Calculated properties

Formula; Symmetry; System; Functional; Remark; Result
AgCuIn2Te2Se2; C2; holes; r2SCAN + SOC; The undoped crystal's own electrons and holes change the coefficient by 10 μV/K or more up to 10¹⁸ per cm³ at 300 K, up to 10¹⁹ at 600 K and up to 10²⁰ at 900 K, and the second set's often at heavier doping and lower temperature too. Those values, of which some even have their sign reversed, hang on the gap, and on giving electrons and holes the same relaxation time. r2SCAN usually makes a gap too narrow. HSE06 gives these bands a gap of 0.65 eV; "peak τ-scaled power factor σS²/τ at 300 K under the constraint abs(S) ≥ 100 μV K⁻¹ 5.5 ×10¹⁰ W/(m K² s); peak τ-scaled power factor σS²/τ at 600 K under the constraint abs(S) ≥ 100 μV K⁻¹ 22 ×10¹⁰ W/(m K² s)"
Ru2TiSi; Fm-3m; n-type carriers; HSE06 + SOC; -; peak τ-scaled power factor σS²/τ at 600 K under the constraint abs(S) ≥ 100 μV K⁻¹ 22 ×10¹⁰ W/(m K² s)
AgSbTeO6; P-31c; n-type carriers; r2SCAN + SOC; The undoped crystal's own electrons and holes change the coefficient by 10 μV/K or more up to 10¹⁸ per cm³ at 600 K and up to 10¹⁹ at 900 K, and the second set's often at heavier doping and lower temperature too. Those values hang on the gap, and on giving electrons and holes the same relaxation time. r2SCAN usually makes a gap too narrow. HSE06 gives these bands a gap of 1.85 eV; "maximum PF/τ at 300 K 2.5 ×10¹⁰ W/(m K² s); maximum PF/τ at 600 K 6.9 ×10¹⁰ W/(m K² s); maximum PF/τ at 900 K 12 ×10¹⁰ W/(m K² s)"
Ta2NbO7F; Cmmm; n-type carriers; r2SCAN + SOC; -; peak τ-scaled power factor σS²/τ at 300 K under the constraint abs(S) ≥ 100 μV K⁻¹ 11 ×10¹⁰ W/(m K² s)
RbAlAs2O7; P-1; n-type carriers; r2SCAN + SOC; -; "maximum PF/τ at 300 K 2.9 ×10¹⁰ W/(m K² s); maximum PF/τ at 600 K 7.9 ×10¹⁰ W/(m K² s); maximum PF/τ at 900 K 14 ×10¹⁰ W/(m K² s)"
AgI; F-43m; mobile holes (h⁺); r2SCAN + SOC; -; "maximum PF/τ at 300 K 6.8 ×10¹⁰ W/(m K² s); maximum PF/τ at 600 K 19 ×10¹⁰ W/(m K² s); maximum PF/τ at 900 K 37 ×10¹⁰ W/(m K² s)"
In2Te2S; Imm2; holes; HSE06 + SOC; -; "maximum PF/τ at 300 K 7.1 ×10¹⁰ W/(m K² s); maximum PF/τ at 600 K 26 ×10¹⁰ W/(m K² s); maximum PF/τ at 900 K 48 ×10¹⁰ W/(m K² s)"
ordered GaAs0.25P0.75; P-43m; n-type carriers; HSE06 + SOC; -; peak τ-scaled power factor σS²/τ at 300 K under the constraint abs(S) ≥ 100 μV K⁻¹ 2.1 ×10¹⁰ W/(m K² s)
GaS; R-3m; n-type carriers; HSE06 + SOC; -; "maximum PF/τ at 300 K 14 ×10¹⁰ W/(m K² s); maximum PF/τ at 600 K 40 ×10¹⁰ W/(m K² s); maximum PF/τ at 900 K 78 ×10¹⁰ W/(m K² s)"
ordered Mg0.75Cd0.25Se; P-43m; n-type carriers; r2SCAN + SOC; -; "maximum PF/τ at 300 K 1.8 ×10¹⁰ W/(m K² s); maximum PF/τ at 600 K 4.9 ×10¹⁰ W/(m K² s); maximum PF/τ at 900 K 8.8 ×10¹⁰ W/(m K² s)"
RbSn2Cl5; I4/mcm; n-type carriers; r2SCAN + SOC; -; peak τ-scaled power factor σS²/τ at 300 K under the constraint abs(S) ≥ 100 μV K⁻¹ 7.5 ×10¹⁰ W/(m K² s)
SrCu2SiSe4; I222; mobile holes (h⁺); HSE06 + SOC; -; "maximum PF/τ at 300 K 2.7 ×10¹⁰ W/(m K² s); maximum PF/τ at 600 K 7.3 ×10¹⁰ W/(m K² s); maximum PF/τ at 900 K 13 ×10¹⁰ W/(m K² s)"
Pt3Bi2Se2; I213; electrons; r2SCAN + SOC; The undoped crystal's own electrons and holes change the coefficient by 10 μV/K or more up to 10²¹ per cm³ at 300 K, up to 10²¹ at 600 K and up to 10²¹ at 900 K, and the second set's often at heavier doping and lower temperature too. Those values hang on the overlap, and on giving electrons and holes the same relaxation time. r2SCAN can close a real gap. HSE06 gives these bands no gap; "maximum PF/τ at 300 K 0.68 ×10¹⁰ W/(m K² s); maximum PF/τ at 600 K 1.7 ×10¹⁰ W/(m K² s); maximum PF/τ at 900 K 2.3 ×10¹⁰ W/(m K² s)"
Cu2ZnIn2S5; Cm; n-type carriers; HSE06 + SOC; -; "maximum PF/τ at 300 K 1.6 ×10¹⁰ W/(m K² s); maximum PF/τ at 600 K 4.3 ×10¹⁰ W/(m K² s); maximum PF/τ at 900 K 7.7 ×10¹⁰ W/(m K² s)"
CaZn2P2; P-3m1; electrons; r2SCAN + SOC; The undoped crystal's own electrons and holes change the coefficient by 10 μV/K or more up to 10¹⁸ per cm³ at 900 K, and the second set's often at heavier doping and lower temperature too. Those values hang on the gap, and on giving electrons and holes the same relaxation time. r2SCAN usually makes a gap too narrow. HSE06 gives these bands a gap of 1.51 eV; "maximum PF/τ at 300 K 17 ×10¹⁰ W/(m K² s); maximum PF/τ at 600 K 50 ×10¹⁰ W/(m K² s); maximum PF/τ at 900 K 90 ×10¹⁰ W/(m K² s)"
MgGaAlS4; I-4; n-type carriers; HSE06 + SOC; -; "maximum PF/τ at 300 K 11 ×10¹⁰ W/(m K² s); maximum PF/τ at 600 K 35 ×10¹⁰ W/(m K² s); maximum PF/τ at 900 K 59 ×10¹⁰ W/(m K² s)"